Computed values

transition-state theory with Eckart tunneling on CCSD(T)//ωB97X-D3(BJ) gives the gas-phase conversion of Sn(CH3)4 to Sn(CH3)3Br via protonolysis by HBr with release of CH4 (remark: the same calculation in ωB97M-V missed its lab check on rates; its basis overbinds saddles with such heavy atoms, so the barrier is probably too low) a log10 of the rate constant in cm³ molecule⁻¹ s⁻¹ (100 °C, high-pressure limit) of -24.3, a log10 of the rate constant in cm³ molecule⁻¹ s⁻¹ (200 °C, high-pressure limit) of -21.9, a log10 of the rate constant in cm³ molecule⁻¹ s⁻¹ (300 °C, high-pressure limit) of -20.3 and a log10 of the rate constant in cm³ molecule⁻¹ s⁻¹ (400 °C, high-pressure limit) of -19.1.
RPBE gives cubic AsIn (space group F-43m) (in shear on (110) along [1-10], other stresses relaxed) (remark: not checked against measurements; another distortion may set in much earlier) an engineering shear strain at the peak stress of 38.5 %.
r2SCAN+rVV10 on rev-vdW-DF2 geometries gives an ordered monolayer of the alkyne C12H5F17 (R-C≡CH → RCC* + ½ H2, R = 1H,1H,2H,2H-perfluorodecyl) on clean Co(0001) single-crystal surface (3.17 molecules per nm², 1 per cell) (remark: not checked against measurements; uncertain by about 0.2 μB) a change in the ferromagnetic slab's spin moment on coating of 0.1 μB per molecule.
ωB97X-D3(BJ) gives the gas-phase conversion of MoCl2F3 to MoClF4 via protonolysis by HF with release of HCl an activation entropy at 298 K and 1 bar (from separated reactants, doublet path) of -151.9 J/(mol K) and a zero-point contribution to the activation enthalpy (from separated reactants, doublet path) of -3.3 kJ/mol.
HISS predicts that zinc substituting for silicon near the interface of amorphous SiO2 on amorphous InGaZnO4, model 2 (0.9 Å into the amorphous SiO2 from interface 2, at a site bonded to 4 O) (remark: one site in one model; includes a wider rearrangement of the stack; not converged with the cell's size; the same calculation in HSE06 missed its lab check) has a transition level above valence band of amorphous InGaZnO4 (-1/-2) of 1.68 eV.
PBEsol ΔSCF on r2SCAN geometries gives the Y_La-O_i complex in hexagonal La2O3 (charge 0, on the O site with 6 La at 2.73 Å, atom: Y with 7 O at 2.21 to 3.06 Å, part of the defect) (remark: such values missed their lab check, which had only other elements) a core-level Y 3d binding-energy shift (relative to Y on La's site at charge 0) of -0.13 eV.
RPBE gives a single Mg adatom on Ni(100) (remark: the same calculation in r2SCAN+rVV10 missed its lab check on barriers) a hopping diffusion barrier in the easiest direction of 0.321 eV.
DD-PBE0 on HSE06 geometries predicts that the Y_Al-N_i complex in AlN (charge +1, spin 1, about C1 symmetry, nucleus: Al with 4 N at 1.84 to 1.88 Å, 2.75 Å from the atom with the most spin) has a quadrupole coupling eQVzz/h of ²⁷Al of 13.4 MHz and a net spin on the atom (in its Voronoi cell) of 0.041 electrons.
r2SCAN gives N on As's site at the Ga core of the 90° Shockley partial in GaAs (space group F-43m) (Burgers vector 1/6⟨112⟩, line along ⟨110⟩, glide plane (111), core structure: glide set, with the double-period reconstruction, one defect per 16.0 Å of line) a distance from N to its nearest atom (in the bulk, charge 0) of 2.07 Å, a Löwdin charge of N (in the bulk, charge 0) of -0.71 e and a relaxation volume (in the bulk, charge 0) of -29.3 Å³.
r2SCAN predicts that Se on Zn's site in zinc-blende ZnSe (space group F-43m) (charge +2) has a Bader charge of Se (one atom 0.0 Å from the defect's centre) of 0.36 e, a Bader charge of Se (mean over 4 atoms 2.6 Å from the defect's centre) of -0.53 e and a Bader charge of Zn (mean over 11 atoms 4.1 Å from the defect's centre) of 0.80 e.
PBEsol on r2SCAN geometries predicts that platinum diffusing by the vacancy mechanism in orthorhombic Si2Zr (space group Cmcm) (on Si's site, paired with a vacancy of Si, axes c < a < b) (remark: the same calculation in r2SCAN missed its lab check) has an activation energy of diffusion at a fixed vacancy concentration of 2.07 eV.
rev-vdW-DF2 with spin-orbit coupling predicts that the In2S3/In2S3 bilayer with α-In2Se3-type layers, octahedral sides outward and stacking sequence AcBbA BcCaB (under a vertical pressure of 2 GPa, sites lettered from the bottom, anions in capitals) (remark: not checked against measurements; a layer's own planes slip at some shifts, so it may keep its form only by symmetry) has a mean electrostatic potential at the upper layer's atoms minus the lower's of 16.2 mV.